DFT results

Q: What does r2SCAN give for MgSc2Ni (P4/mmm, No. 123)?
A: The formation enthalpy is -0.28 eV/atom.

Task: estimate the r2SCAN result for CaMoF6 (R-3m, No. 166).
Answer: formation enthalpy -3.17 eV/atom

Q: What does PBEsol give for Mg2ZnS2Te (P3m1, No. 156)?
A: The formation enthalpy is -0.93 eV/atom.

Q: What does HSE06 give for Os9O10 (P-1, No. 2) (remark: doubtful: it includes the strain energy of another functional's geometry)?
A: The formation enthalpy is -0.03 eV/atom.

Q: What does vdW-DF-cx give for Sc5Co4Pb (P4/mmm) (remark: doubtful: it includes the strain energy of another functional's geometry)?
A: The formation enthalpy is -0.38 eV/atom.

Task: estimate the mBEEF result for K2CeF6 (P-62m, No. 189) (remark: doubtful: it includes the strain energy of another functional's geometry).
Answer: formation enthalpy -3.60 eV/atom

Task: estimate the HSE06 result for BeCd6Se5Te2 (R3m, No. 160).
Answer: formation enthalpy -0.67 eV/atom

Q: What does PET-OMat-S (machine-learned potential) give for Zr4CuAl (P4/mmm, No. 123)?
A: The formation enthalpy is -0.20 eV/atom.

Q: What does r²SCAN-L give for CH3Br (Cmc21) (remark: doubtful: it includes the strain energy of another functional's geometry)?
A: The formation enthalpy is -0.27 eV/atom.

Task: estimate the mBEEF result for BaAg2ZnSb (Imm2, No. 44) (remark: doubtful: it includes the strain energy of another functional's geometry).
Answer: formation enthalpy -0.43 eV/atom

Task: estimate the rVV10 result for Al5N4As (R-3m, No. 166) (remark: doubtful: it includes the strain energy of another functional's geometry).
Answer: formation enthalpy -0.83 eV/atom

Q: What does HSE06 give for NbC (P63/mmc)?
A: The formation enthalpy is -0.68 eV/atom.
As measured, NbC (fcc, Fm-3m) has a formation enthalpy of -140.6 kJ/mol (298 K).

Q: What does mBEEF give for HfMoNiGa5 (Pmm2) (remark: doubtful: it includes the strain energy of another functional's geometry)?
A: The formation enthalpy is -0.32 eV/atom.

Task: estimate the PET-OMat-S (machine-learned potential) result for Cu9InSn2 (P-6m2).
Answer: formation enthalpy 0.27 eV/atom

Q: What does HSE06 give for Ti6CoAg (I4/mmm, No. 139)?
A: The formation enthalpy is 0.08 eV/atom.

Task: estimate the r²SCAN+rVV10 result for Ta4Ni3 (P6/mmm, No. 191).
Answer: formation enthalpy -0.21 eV/atom